First-principles data

formula & symmetry & functional & ΔE$_{hull}$ [meV/atom] \\
\hline
Sm$_2$InGe$_2$ & No. 127 & r2SCAN & 0.0 \\